Computed values

When an extra iron atom in fluorosilicate glass (SiOF) with F content of 7% (charge +3, mean over cells' lowest sites) is calculated with r2SCAN meta-GGA (remark: this method missed its lab check; the glass is a bond-switching model), the distance between Fe and the closest atom is 1.99 Å.
When the reaction AlH3(N(CH3)3)* → AlH3* + N(CH3)3* on Al-terminated RuAl(100) precovered with 13.0 F per nm² (1.07 nm² cell) is calculated with rev-vdW-DF2 (remark: this method missed its lab check on clean surfaces' barriers; the surface itself rearranges; the layer rearranges into a higher form than its reference, and a lower one may exist; only an estimate, as no saddle converged), the transition-state energy referenced to the vapour-phase reactant is -0.67 eV and the change in transition-state energy from the clean surface, with both energies relative to the gas is 0.68 eV.